Simulation summary

transition state for the gas-phase reaction of SiCl(CH₃)₃ with Si(NH₂)₄ to give Si(CH₃)₃(NHSi(NH₂)₃) and HCl, singlet path, step 2 of 2; second reactant: a molecular model of an amino group; surface modeled: silicon nitride
functional: ωB97X-D3(BJ)
Si-Cl internuclear distance for the bond broken in going from reactants to products: 3.86 Å
Si–Cl Mayer BO (bond cleaved in the reaction): 0.03
H-N internuclear distance for the bond broken in going from reactants to products: 1.43 Å
H–N Mayer BO (bond cleaved in the reaction): 0.27
d(Si–N) for the bond formed by the reaction: 1.78 Å
Mayer bond order for the silicon–nitrogen bond established in the course of the reaction: 0.93

gaseous SiCl2(NEt2)⁺, singlet, cation of: dichloro(diethylamido)silicon
functional: ωB97X-D3(BJ)
central atom–ligand distance d(Si–Cl): 1.961 Å
Si–N separation: 1.629 Å
bond angle ∠(Cl–Si–Cl): 118 degrees
chlorine–silicon–nitrogen angle: 121 degrees

first transition state in the aqueous cleavage of the Si-Cl bond of SiCl2(OH)-Cl by water, 3 further explicit waters, in pure water, associative path; at this point: Si-O forms
functional: B3LYP-D4/C-PCM
Si-Cl bond distance (bond to the leaving group): 2.077 Å
modulus of the imaginary frequency ωi: 155 cm-1
forming Si–O bond distance: 2.366 Å
∠(forming bond, bond to LG): 80 degrees

second transition state in the aqueous cleavage of the Si-Cl bond of Si(OSiH3)(OH)2-Cl (a cluster model of SiO2 with leftover Cl) by HF, 3 further explicit waters, etchant at 1 mol/L, associative path; at this point: Si-Cl breaks
functional: B3LYP-D4/C-PCM
Si-Cl bond distance (bond to the leaving group): 2.601 Å
modulus of the imaginary frequency ωi: 78 cm-1

vapor-phase conversion of SiH(CH₃)₃ and SiH₂Cl₂ into SiHCl(CH₃)₂ and SiH₂ClCH₃ by exchange of ligands
functional: ωB97X-D3(BJ)
newly formed Si–Cl bond distance in product 1: 2.07 Å
Mayer bond order between the newly bonded Si and Cl atoms in the first product: 1.10
Hirshfeld charge q(Si) in the first product: 0.37 e
new Si–C bond length in the second product: 1.86 Å
Si–C Mayer bond order in the second product (new bond): 1.13
charge on the silicon centre in the second product by Hirshfeld partitioning: 0.35 e

second transition state in the aqueous cleavage of the Si-Cl bond of SiH(SiH3)2-Cl (a cluster model of silicon after a halogen's etch) by water (helped by HF), 3 further explicit waters, etchant at 1 mol/L, associative path; at this point: Si-Cl breaks and 3 H transfers
functional: B3LYP-D4/C-PCM
Si-Cl bond distance (bond to the leaving group): 2.774 Å
modulus of the imaginary frequency ωi: 468 cm-1

transition state of the gas-phase reaction HfCp2Cl2 + Si(OH)3(Si(OH)3) → Hf(Si(OH)3)Cp2Cl + SiCl(OH)3, singlet path; second reactant: a molecular model of an oxygen vacancy, which is an Si-Si bond; surface modeled: silica
functional: ωB97X-D3(BJ)
remark: another of the model's groups binds in the highest saddle, which may lie too low
forming Si–Cl bond length: 2.09 Å
Si–Cl Mayer bond order (forming bond): 1.01

the transition state of the gas-phase oxidative addition Ru(chd)(CO)2 + SiH2Cl2 → Ru(SiH2Cl)(chd)Cl(CO)2, singlet path; chd: 1,3-cyclohexadiene
functional: ωB97X-D3(BJ)
d(Si–Cl) of the breaking bond: 2.17 Å
MBO(Si–Cl) for the breaking bond: 0.84
forming Ru–Si bond length: 2.67 Å
Ru–Si Mayer bond order (forming bond): 0.36
forming Ru–Cl bond length: 2.46 Å
Ru–Cl Mayer bond order (forming bond): 0.48

transition state of the gas-phase reaction MoOCl4 + SiCl(OSiH3)3 → Mo(OSi(OSiH3)3)Cl5, singlet path; second reactant: a molecular model of a chloride; surface modeled: silica
functional: ωB97X-D3(BJ)
d(Si–Cl) of the breaking bond: 2.42 Å
MBO(Si–Cl) for the breaking bond: 0.51
forming Mo–Cl bond length: 2.51 Å
Mo–Cl Mayer bond order (forming bond): 0.66
forming Si–O bond length: 1.86 Å
Si–O Mayer bond order (forming bond): 0.63

homogeneous gas reaction in which Ru(CO)₄ oxidatively adds SiH₂Cl₂ to afford Ru(SiH₂Cl)Cl(CO)₄
functional: ωB97X-D3(BJ)
Si···Cl separation in the product after cleavage of this bond: 2.99 Å
Mayer bond index for the cleaved Si-Cl bond in the product: 0.08
product Ru-Si bond length (bond formed by the reaction): 2.41 Å
Mayer bond order between the newly bonded Ru and Si atoms in the product: 0.76
product Ru-Cl bond length (bond formed by the reaction): 2.40 Å
Mayer bond order between the newly bonded Ru and Cl atoms in the product: 0.89